Relaxed structures from a DFT study of Li on Zn's site at the perfect screw dislocation in ZnS (F-43m)

They can include metastable forms and reference structures, such as a clean host or a free molecule. Learned potentials proposed many of the starting structures, and made any amorphous part.

The defect in the dipole's cell (LiS288Zn287, charge +1), relaxed in r2SCAN:
576
Lattice="20.1315 -18.6379 1.9058 19.5898 18.6379 -1.9058 0 0 15.2456" pbc="T T T"
Zn 13.942 9.658 -0.689
Zn 27.186 9.738 -0.748
Zn 24.981 6.632 -0.642
S 24.98 8.966 -0.604
S 13.943 11.985 -0.644
S 22.781 5.845 -0.531
Zn 18.361 6.575 -0.526
S 18.36 8.908 -0.544
Zn 20.558 9.704 -0.515
Zn 16.132 12.774 -0.452
S 20.547 12.036 -0.407
Zn 22.743 12.832 -0.44
S 16.095 15.097 -0.208
S 22.696 15.162 -0.216
Zn 18.274 15.903 -0.15
S 1.879 -0.383 0.154
Zn 37.163 0.35 0.231
Zn 4.059 0.426 0.21
Zn 25.16 -2.671 0.279
S 34.983 -0.458 0.314
Zn 11.918 -2.745 0.4
S 8.47 -0.351 0.408
S 4.029 2.75 0.441
S 29.645 -3.414 0.538
Li 30.45 0.283 0.546
Zn 32.672 3.438 0.641
Zn 6.218 3.537 0.618
S 6.223 5.865 0.668
Zn 29.646 -5.745 0.772
S 32.719 5.786 0.785
S 30.514 2.668 0.876
Zn 8.43 6.613 0.888
Zn 10.627 9.727 0.947
Zn 28.299 6.606 1.027
Zn 9.794 -5.767 1.124
S 10.655 2.681 1.068
S 12.849 5.785 1.123
S 28.29 8.946 1.131
Zn 10.634 0.352 1.161
S 26.087 5.861 1.249
S 15.054 8.886 1.229
S 7.592 -6.561 1.303
Zn 12.863 3.446 1.274
Zn 26.095 3.528 1.316
Zn 15.053 6.554 1.282
Zn 23.869 9.733 1.318
S 9.809 -3.433 1.359
S 19.473 5.813 1.387
Zn 21.671 6.609 1.377
S 21.67 8.941 1.383
Zn 17.251 9.673 1.359
S 17.244 12.004 1.449
S 23.861 12.067 1.444
Zn 31.749 -2.674 1.472
S 17.288 2.683 1.451
S 23.896 2.744 1.481
Zn 19.482 3.481 1.502
Zn 19.436 12.801 1.511
Zn 5.291 -2.666 1.628
S 15.133 -0.456 1.575
S 28.296 -0.344 1.629
Zn 17.319 0.352 1.667
Zn 23.93 0.419 1.715
S 19.392 15.129 1.732
Zn 21.577 15.935 1.718
S 21.744 -0.385 1.754
S 19.663 -3.509 2.064
Zn 15.256 -2.763 2.078
Zn 21.849 -2.706 2.085
S 5.168 -0.359 2.098
S 38.299 -0.417 2.104
Zn 0.762 0.392 2.081
S 26.261 -3.47 2.234
Zn 19.744 -15.157 2.313
S 17.516 -6.634 2.35
Zn 19.707 -5.837 2.291
S 13.085 -3.557 2.312
Zn 28.411 -2.584 2.284
Zn 33.773 0.309 2.26
Zn 7.337 0.448 2.316
S 17.553 -15.957 2.359
S 19.741 -12.825 2.426
Zn 21.935 -12.03 2.44
S 21.936 -9.697 2.426
Zn 17.523 -8.966 2.448
S 24.124 -6.578 2.363
Zn 15.325 -12.083 2.529
Zn 24.134 -8.909 2.494
Zn 26.325 -5.797 2.476
S 31.62 -0.496 2.46
S 33.827 2.653 2.504
S 7.334 2.767 2.536
S 15.328 -9.75 2.579
Zn 13.104 -5.875 2.555
S 28.558 -9.689 2.682
S 30.756 -6.576 2.723
Zn 31.601 6.575 2.713
Zn 29.418 3.472 2.768
S 9.539 5.817 2.823
Zn 10.902 -8.924 2.862
Zn 9.536 3.481 2.929
S 29.398 5.819 2.91
S 11.736 8.92 2.881
S 10.903 -6.586 2.985
Zn 11.742 6.583 3.001
Zn 32.955 -5.854 3.143
Zn 13.941 9.666 3.116
Zn 27.185 9.739 3.063
Zn 6.473 -5.789 3.24
S 11.809 -0.52 3.218
S 13.971 2.653 3.211
S 27.198 2.773 3.218
S 16.164 5.781 3.203
Zn 24.98 6.634 3.167
S 24.979 8.967 3.209
S 13.94 11.997 3.155
Zn 16.169 3.446 3.335
S 22.78 5.846 3.281
Zn 18.362 6.574 3.285
S 18.362 8.908 3.266
Zn 20.559 9.703 3.296
S 32.933 -3.538 3.372
Zn 8.591 -2.623 3.42
Zn 13.984 0.31 3.433
S 20.594 2.717 3.422
Zn 22.788 3.515 3.381
S 20.549 12.035 3.403
Zn 16.132 12.776 3.354
Zn 22.744 12.832 3.371
S 6.422 -3.45 3.485
Zn 27.167 0.446 3.46
Zn 35.103 -2.755 3.615
S 18.444 -0.416 3.603
Zn 20.631 0.389 3.639
S 16.097 15.102 3.594
S 22.698 15.162 3.594
S 25.001 -0.365 3.658
Zn 18.278 15.905 3.656
Zn 18.551 -2.736 3.949
S 16.37 -3.542 4.002
S 22.959 -3.481 4.023
S 1.879 -0.384 3.962
Zn 4.059 0.426 4.02
Zn 37.164 0.356 4.033
Zn 25.146 -2.671 4.092
S 34.977 -0.449 4.109
S 20.859 -15.92 4.206
S 20.816 -6.604 4.21
Zn 23.01 -5.81 4.247
Zn 11.919 -2.745 4.212
S 8.472 -0.351 4.219
Zn 16.427 -15.193 4.284
Zn 23.049 -15.12 4.256
S 23.047 -12.79 4.348
Zn 18.629 -12.064 4.338
Zn 20.826 -8.936 4.325
Zn 16.406 -5.867 4.252
S 29.655 -3.427 4.345
S 4.028 2.75 4.252
S 16.434 -12.858 4.418
S 18.631 -9.731 4.351
S 25.248 -9.672 4.417
S 14.217 -6.651 4.449
S 27.449 -6.563 4.412
Zn 32.71 3.437 4.437
Zn 6.218 3.536 4.43
Zn 25.244 -12.003 4.465
Zn 14.216 -8.981 4.498
Zn 30.512 0.328 4.46
S 6.222 5.864 4.479
Zn 27.452 -8.899 4.563
Zn 29.647 -5.753 4.585
S 32.709 5.778 4.594
S 12.01 -9.723 4.738
S 30.509 2.667 4.656
Zn 8.429 6.611 4.7
Zn 28.294 6.613 4.836
Zn 10.628 9.72 4.759
Zn 9.794 -5.767 4.936
S 10.656 2.681 4.879
S 12.85 5.784 4.934
S 28.289 8.95 4.944
Zn 10.635 0.352 4.972
S 15.053 8.888 5.034
S 7.591 -6.559 5.115
Zn 12.863 3.446 5.085
Zn 26.085 3.541 5.121
S 26.084 5.87 5.065
Zn 15.053 6.555 5.091
Zn 23.868 9.734 5.131
S 9.809 -3.432 5.171
S 19.473 5.814 5.199
Zn 21.671 6.61 5.188
S 21.669 8.943 5.196
Zn 17.251 9.674 5.167
Zn 31.768 -2.731 5.278
S 17.287 2.683 5.264
S 23.892 2.75 5.296
Zn 19.482 3.482 5.315
S 17.244 12.005 5.256
S 23.86 12.068 5.257
Zn 19.436 12.802 5.32
Zn 5.293 -2.666 5.438
S 15.133 -0.456 5.388
S 28.341 -0.34 5.356
Zn 17.319 0.353 5.48
Zn 23.913 0.427 5.542
S 19.395 15.13 5.539
Zn 21.58 15.936 5.527
S 21.734 -0.385 5.573
S 19.66 -3.51 5.877
Zn 15.256 -2.763 5.89
Zn 21.846 -2.705 5.9
S 5.17 -0.359 5.907
S 38.299 -0.415 5.906
Zn 0.765 0.393 5.888
S 26.28 -3.452 6.041
Zn 19.745 -15.155 6.124
Zn 19.705 -5.839 6.103
S 13.085 -3.557 6.124
Zn 28.448 -2.609 6.102
Zn 33.834 0.309 6.068
Zn 7.339 0.448 6.127
S 17.552 -15.954 6.169
S 19.741 -12.824 6.237
S 21.938 -9.695 6.238
S 17.515 -6.636 6.161
S 24.129 -6.571 6.174
Zn 15.32 -12.088 6.339
Zn 21.936 -12.028 6.252
Zn 17.521 -8.968 6.259
Zn 24.136 -8.904 6.306
Zn 26.331 -5.787 6.286
S 31.659 -0.512 6.276
S 33.827 2.651 6.314
S 7.334 2.766 6.347
S 15.325 -9.754 6.39
Zn 13.105 -5.874 6.366
S 28.559 -9.692 6.495
S 30.759 -6.583 6.534
Zn 31.604 6.575 6.526
Zn 29.402 3.471 6.598
S 9.539 5.815 6.634
Zn 10.902 -8.923 6.673
Zn 9.536 3.479 6.74
S 29.401 5.81 6.712
S 11.736 8.915 6.694
S 10.903 -6.585 6.796
Zn 11.742 6.58 6.813
Zn 13.944 9.657 6.928
Zn 27.185 9.74 6.876
Zn 32.961 -5.867 6.957
S 11.809 -0.52 7.03
S 13.97 2.654 7.023
S 27.197 2.766 7.018
S 16.162 5.783 7.014
Zn 24.977 6.638 6.983
S 24.978 8.97 7.022
S 13.947 11.983 6.964
Zn 6.472 -5.788 7.053
Zn 16.168 3.448 7.147
S 22.779 5.849 7.095
Zn 18.36 6.577 7.096
S 18.359 8.91 7.078
Zn 20.556 9.705 7.107
S 32.943 -3.551 7.181
Zn 8.59 -2.623 7.232
Zn 13.983 0.311 7.244
S 20.594 2.718 7.236
Zn 22.786 3.519 7.197
S 20.545 12.038 7.216
Zn 16.136 12.771 7.167
Zn 22.741 12.833 7.184
S 6.421 -3.45 7.298
Zn 27.212 0.447 7.254
Zn 35.115 -2.763 7.425
S 18.444 -0.416 7.418
S 16.108 15.095 7.402
S 22.694 15.163 7.407
S 25.036 -0.359 7.454
Zn 20.629 0.391 7.458
Zn 18.287 15.903 7.467
S 16.37 -3.542 7.815
S 22.968 -3.476 7.833
Zn 18.55 -2.735 7.762
S 1.884 -0.382 7.769
Zn 4.063 0.427 7.829
Zn 37.181 0.356 7.844
Zn 25.157 -2.668 7.903
S 34.998 -0.457 7.917
S 20.859 -15.919 8.017
S 20.818 -6.601 8.021
Zn 11.918 -2.745 8.024
S 8.47 -0.351 8.031
Zn 16.432 -15.192 8.097
Zn 23.05 -15.119 8.067
Zn 18.629 -12.063 8.15
Zn 20.827 -8.934 8.136
Zn 16.406 -5.868 8.064
Zn 23.013 -5.806 8.058
S 4.029 2.751 8.062
S 16.432 -12.858 8.229
S 23.047 -12.789 8.16
S 18.631 -9.73 8.162
S 25.248 -9.67 8.228
S 27.451 -6.561 8.222
S 29.664 -3.43 8.157
Zn 6.219 3.537 8.241
Zn 25.244 -12.002 8.277
Zn 14.216 -8.982 8.309
S 14.217 -6.652 8.26
Zn 30.502 0.35 8.325
Zn 32.723 3.442 8.255
S 6.223 5.865 8.29
Zn 27.453 -8.897 8.373
Zn 29.652 -5.761 8.395
S 32.712 5.78 8.406
S 12.01 -9.726 8.549
S 30.516 2.677 8.468
Zn 8.429 6.61 8.511
Zn 28.297 6.606 8.647
Zn 10.628 9.716 8.57
Zn 9.794 -5.767 8.748
S 10.655 2.68 8.691
S 12.849 5.784 8.746
Zn 10.634 0.352 8.784
S 28.29 8.943 8.754
S 7.591 -6.559 8.928
Zn 12.863 3.446 8.896
Zn 26.091 3.534 8.935
S 26.087 5.863 8.874
Zn 15.052 6.555 8.904
S 15.051 8.887 8.85
Zn 23.866 9.735 8.944
S 9.809 -3.433 8.983
S 19.471 5.815 9.01
Zn 21.668 6.612 9.002
S 21.667 8.944 9.007
Zn 17.249 9.674 8.982
Zn 31.784 -2.738 9.09
S 17.287 2.684 9.075
S 23.898 2.747 9.106
Zn 19.481 3.484 9.127
S 17.24 12.005 9.074
S 23.858 12.069 9.069
Zn 19.432 12.803 9.135
S 15.132 -0.456 9.2
S 28.347 -0.35 9.162
Zn 5.29 -2.665 9.251
Zn 17.318 0.354 9.293
Zn 23.939 0.423 9.347
Zn 21.574 15.937 9.343
S 21.753 -0.382 9.382
S 19.388 15.13 9.359
S 19.666 -3.507 9.688
Zn 15.255 -2.763 9.702
Zn 21.853 -2.703 9.711
S 5.167 -0.358 9.72
S 38.32 -0.416 9.711
Zn 0.779 0.395 9.697
Zn 19.748 -15.154 9.936
Zn 19.708 -5.836 9.915
S 13.085 -3.557 9.935
S 26.287 -3.451 9.852
Zn 28.466 -2.63 9.93
Zn 33.856 0.308 9.874
Zn 7.337 0.448 9.939
S 17.555 -15.954 9.98
S 19.741 -12.822 10.048
S 21.939 -9.693 10.049
S 17.517 -6.634 9.973
S 24.131 -6.569 9.984
Zn 21.937 -12.026 10.063
Zn 17.522 -8.966 10.071
Zn 24.136 -8.903 10.117
Zn 26.333 -5.786 10.096
S 31.69 -0.527 10.061
S 33.833 2.649 10.127
Zn 15.324 -12.086 10.152
S 15.326 -9.753 10.202
Zn 13.104 -5.875 10.178
S 7.334 2.766 10.158
S 28.558 -9.692 10.305
S 30.76 -6.588 10.346
Zn 31.608 6.575 10.342
Zn 29.408 3.473 10.428
S 9.539 5.815 10.446
Zn 10.903 -8.925 10.485
S 29.404 5.81 10.525
S 11.735 8.917 10.508
S 10.903 -6.587 10.607
Zn 9.536 3.48 10.552
Zn 11.742 6.581 10.625
Zn 13.942 9.659 10.744
Zn 27.185 9.738 10.685
Zn 32.967 -5.889 10.767
S 11.808 -0.52 10.841
S 13.97 2.654 10.835
S 27.205 2.761 10.831
S 16.162 5.782 10.827
Zn 24.98 6.633 10.794
S 24.979 8.966 10.832
S 13.939 11.985 10.789
Zn 6.471 -5.787 10.864
S 22.78 5.847 10.905
Zn 18.359 6.576 10.909
S 18.359 8.909 10.89
Zn 20.556 9.705 10.92
S 32.967 -3.577 10.973
Zn 8.589 -2.623 11.043
S 20.597 2.718 11.045
Zn 16.167 3.448 10.959
Zn 22.79 3.517 11.007
S 20.545 12.037 11.028
Zn 16.129 12.774 10.984
Zn 22.741 12.833 10.996
S 6.42 -3.449 11.109
Zn 13.982 0.311 11.056
Zn 27.235 0.443 11.082
Zn 35.131 -2.766 11.233
S 18.448 -0.414 11.227
S 16.092 15.096 11.23
S 22.694 15.163 11.219
S 25.055 -0.359 11.267
Zn 20.636 0.391 11.264
Zn 18.271 15.904 11.287
S 16.372 -3.54 11.625
S 22.974 -3.474 11.644
Zn 18.552 -2.734 11.572
S 1.879 -0.382 11.587
Zn 4.06 0.426 11.644
Zn 37.209 0.359 11.647
Zn 25.165 -2.67 11.716
S 35.04 -0.46 11.705
S 20.863 -15.917 11.828
S 20.821 -6.6 11.832
Zn 11.918 -2.745 11.835
S 8.47 -0.351 11.843
Zn 16.437 -15.192 11.911
Zn 23.053 -15.117 11.878
Zn 20.828 -8.933 11.948
Zn 16.407 -5.866 11.875
Zn 23.016 -5.804 11.87
S 4.029 2.75 11.875
S 16.434 -12.857 12.042
S 23.048 -12.787 11.971
Zn 18.63 -12.062 11.962
S 18.633 -9.728 11.974
S 25.248 -9.669 12.039
S 27.449 -6.561 12.033
S 29.672 -3.435 11.961
Zn 25.245 -12.001 12.088
Zn 14.217 -8.981 12.121
S 14.218 -6.651 12.072
Zn 32.728 3.435 12.075
Zn 6.219 3.537 12.052
S 6.223 5.865 12.101
Zn 27.452 -8.897 12.184
Zn 29.65 -5.76 12.203
Zn 30.545 0.346 12.158
S 32.713 5.776 12.221
S 30.522 2.672 12.291
Zn 8.429 6.611 12.322
S 12.011 -9.726 12.361
Zn 10.625 9.723 12.382
S 10.655 2.68 12.503
Zn 28.296 6.607 12.459
Zn 9.794 -5.767 12.558
Zn 10.633 0.352 12.595
S 12.849 5.785 12.558
S 28.29 8.945 12.564
S 7.591 -6.561 12.737
Zn 12.862 3.447 12.708
S 26.088 5.858 12.685
Zn 15.052 6.554 12.716
S 15.052 8.886 12.664
S 9.808 -3.433 12.793
Zn 26.098 3.527 12.754
S 19.472 5.814 12.821
Zn 21.67 6.61 12.812
S 21.668 8.942 12.818
Zn 17.25 9.673 12.794
Zn 23.868 9.733 12.754
Zn 31.839 -2.753 12.862
S 17.287 2.684 12.886
S 23.901 2.746 12.915
Zn 19.482 3.483 12.937
S 17.242 12.003 12.885
S 23.86 12.068 12.879
Zn 19.433 12.802 12.946
S 15.133 -0.455 13.01
S 28.375 -0.336 13
Zn 5.29 -2.665 13.063
Zn 17.319 0.353 13.101
S 21.755 -0.382 13.19
Zn 23.943 0.422 13.154
S 19.389 15.129 13.169
Zn 21.574 15.936 13.154
S 19.666 -3.507 13.498
Zn 15.256 -2.762 13.512
Zn 21.853 -2.703 13.52
S 5.167 -0.359 13.533
S 38.303 -0.415 13.54
Zn 0.765 0.392 13.517
Zn 19.75 -15.151 13.748
Zn 19.708 -5.836 13.725
S 13.085 -3.557 13.746
S 26.296 -3.445 13.664
Zn 28.479 -2.618 13.733
Zn 33.888 0.292 13.651
S 17.56 -15.952 13.794
S 17.517 -6.634 13.784
S 24.133 -6.567 13.796
S 31.784 -0.614 13.778
Zn 7.337 0.448 13.751
S 19.744 -12.82 13.86
Zn 21.939 -12.025 13.874
S 21.94 -9.692 13.86
Zn 17.523 -8.967 13.882
Zn 24.138 -8.901 13.928
Zn 26.335 -5.78 13.908
S 33.83 2.637 13.946
Zn 15.324 -12.087 13.965
S 15.327 -9.753 14.014
Zn 13.104 -5.874 13.989
S 7.334 2.767 13.97
S 28.557 -9.691 14.117
S 30.753 -6.581 14.161
Zn 31.605 6.575 14.156
Zn 10.903 -8.924 14.297
Zn 29.425 3.472 14.284
S 9.539 5.816 14.257
S 29.402 5.817 14.334
S 11.735 8.919 14.318
S 10.903 -6.587 14.418
Zn 9.536 3.48 14.363
Zn 11.741 6.583 14.437
Zn 32.957 -5.875 14.592
S 13.97 2.653 14.646
S 27.205 2.752 14.649
S 16.163 5.781 14.639
Zn 6.472 -5.789 14.675
S 11.808 -0.52 14.653
S 32.931 -3.57 14.836
Zn 16.168 3.447 14.77
Zn 22.791 3.514 14.817
S 6.421 -3.45 14.92
Zn 8.589 -2.623 14.854
Zn 13.983 0.311 14.867
Zn 27.243 0.43 14.94
S 20.596 2.717 14.855
S 18.446 -0.416 15.037
Zn 35.092 -2.764 15.061
S 25.045 -0.362 15.077
Zn 20.633 0.389 15.071
S 16.371 -3.541 15.436
Zn 18.552 -2.735 15.382
S 22.969 -3.477 15.453
S 20.861 -15.919 15.641
S 20.819 -6.602 15.643
Zn 16.426 -15.196 15.723
Zn 23.051 -15.119 15.69
Zn 16.407 -5.867 15.686
Zn 23.014 -5.806 15.68
S 23.048 -12.789 15.782
Zn 18.629 -12.064 15.773
S 18.632 -9.73 15.785
Zn 20.827 -8.934 15.759
S 27.449 -6.559 15.845
S 16.435 -12.859 15.853
Zn 25.245 -12.002 15.899
S 25.249 -9.67 15.85
Zn 14.217 -8.981 15.933
S 14.218 -6.65 15.883
Zn 27.453 -8.895 15.995
S 12.011 -9.724 16.172
